First-principles data

r2SCAN with spin–orbit coupling gives SbAsSe$_{3}$ (Pnma) an energy separation of the spin-split valence bands of 0.00 meV, a valence-band spin-splitting coefficient α of 0.00 eV Å, a spin splitting of the conduction band of 0.00 meV and a spin-splitting coefficient α for conduction electrons of 0.00 eV Å.

r2SCAN with spin–orbit coupling predicts that rubidium hexafluoronickelate(IV) (Fm$\bar{3}$m) has an energy separation of the spin-split valence bands of 0.00 meV, a valence-band spin-splitting coefficient α of 0.00 eV Å, a spin splitting of the conduction band of 0.00 meV and a spin-splitting coefficient α for conduction electrons of 0.00 eV Å.

r2SCAN with spin–orbit coupling gives CsNa$_{3}$P$_{4}$O$_{12}$·4H$_{2}$O (Imm2) an energy separation of the spin-split valence bands of 0.00 meV and a spin splitting of the conduction band of 0.00 meV.

r2SCAN with spin–orbit coupling predicts that C$_{13}$H$_{10}$ClNO$_{2}$ (P$\bar{1}$) has an energy separation of the spin-split valence bands of 0.00 meV, a valence-band spin-splitting coefficient α of 0.00 eV Å, a spin splitting of the conduction band of 0.00 meV and a spin-splitting coefficient α for conduction electrons of 0.00 eV Å.

r2SCAN with spin–orbit coupling gives Ba5P2OSe (Cmc21) an energy separation of the spin-split valence bands of 21 meV, a valence-band spin-splitting coefficient α of 0.56 eV Å and a spin splitting of the conduction band of 0.00 meV.

r2SCAN with spin–orbit coupling predicts that TlBaTeBr (R$\bar{3}$m) has an energy separation of the spin-split valence bands of 0.00 meV, a valence-band spin-splitting coefficient α of 0.00 eV Å, a spin splitting of the conduction band of 0.00 meV and a spin-splitting coefficient α for conduction electrons of 0.00 eV Å.

r2SCAN with spin–orbit coupling gives Pb$_{2}$SnCl$_{6}$ (P4$_{2}$/mnm) an energy separation of the spin-split valence bands of 0.00 meV, a valence-band spin-splitting coefficient α of 0.00 eV Å, a spin splitting of the conduction band of 0.00 meV and a spin-splitting coefficient α for conduction electrons of 0.00 eV Å.

r2SCAN with spin–orbit coupling predicts that Zn2TeF8 (C2/m) has an energy separation of the spin-split valence bands of 0.00 meV, a valence-band spin-splitting coefficient α of 0.00 eV Å, a spin splitting of the conduction band of 0.00 meV and a spin-splitting coefficient α for conduction electrons of 0.00 eV Å.

r2SCAN with spin–orbit coupling gives C15H16N2O3S (P-1) an energy separation of the spin-split valence bands of 0.00 meV, a valence-band spin-splitting coefficient α of 0.00 eV Å, a spin splitting of the conduction band of 0.00 meV and a spin-splitting coefficient α for conduction electrons of 0.00 eV Å.

r2SCAN with spin–orbit coupling predicts that Na2UO4 (Pccn) has an energy separation of the spin-split valence bands of 0.00 meV, a valence-band spin-splitting coefficient α of 0.00 eV Å, a spin splitting of the conduction band of 0.00 meV and a spin-splitting coefficient α for conduction electrons of 0.00 eV Å.

r2SCAN with spin–orbit coupling predicts that potassium sulphite (P$\bar{3}$m1) has an energy separation of the spin-split valence bands of 0.00 meV, a valence-band spin-splitting coefficient α of 0.00 eV Å, a spin splitting of the conduction band of 0.00 meV and a spin-splitting coefficient α for conduction electrons of 0.00 eV Å.

r2SCAN with spin–orbit coupling gives Rb$_{6}$AuI$_{2}$Br$_{3}$ (C2/m) an energy separation of the spin-split valence bands of 0.00 meV, a valence-band spin-splitting coefficient α of 0.00 eV Å, a spin splitting of the conduction band of 0.00 meV and a spin-splitting coefficient α for conduction electrons of 0.00 eV Å.

r2SCAN with spin–orbit coupling gives KNa2Bi (Fm-3m) an energy separation of the spin-split valence bands of 0.00 meV, a valence-band spin-splitting coefficient α of 0.00 eV Å, a spin splitting of the conduction band of 0.00 meV and a spin-splitting coefficient α for conduction electrons of 0.00 eV Å.

r2SCAN with spin–orbit coupling gives Na$_{2}$SbAsTe$_{4}$ (P2/m) an energy separation of the spin-split valence bands of 0.00 meV, a valence-band spin-splitting coefficient α of 0.00 eV Å, a spin splitting of the conduction band of 0.00 meV and a spin-splitting coefficient α for conduction electrons of 0.00 eV Å.

r2SCAN with spin–orbit coupling gives C$_{3}$H$_{6}$BiN$_{9}$O (P2$_{1}$/c) an energy separation of the spin-split valence bands of 0.00 meV, a valence-band spin-splitting coefficient α of 0.00 eV Å, a spin splitting of the conduction band of 0.00 meV and a spin-splitting coefficient α for conduction electrons of 0.00 eV Å.

r2SCAN with spin–orbit coupling predicts that Cu$_{3}$VSeS$_{3}$ (R3m) has an energy separation of the spin-split valence bands of 0.00 meV and a spin splitting of the conduction band of 0.00 meV.